Simulation summary

According to DFT (r2SCAN), a zinc atom occupying a titanium lattice site in rutile TiO2 (q = 0) (remark: such values missed their lab check, which had only other elements) has an initial-state Ti 2p binding-energy shift from the perfect crystal (one atom 2.9 Å from the defect's centre) of -0.17 eV, an initial-state Ti 2p binding-energy shift from the perfect crystal (one atom 3.1 Å from the defect's centre) of -0.15 eV, an initial-state Ti 2p binding-energy shift from the perfect crystal (one atom 3.4 Å from the defect's centre, the lower in value of 2 sorts there) of -0.13 eV, an initial-state Ti 2p binding-energy shift from the perfect crystal (one atom 3.4 Å from the defect's centre, the higher in value of 2 sorts there) of 0.03 eV, an initial-state Ti 2p binding-energy shift from the perfect crystal (mean over 2 atoms 3.5 Å from the defect's centre) of -0.11 eV and an initial-state Ti 2p binding-energy shift from the perfect crystal (one atom 3.6 Å from the defect's centre) of -0.20 eV.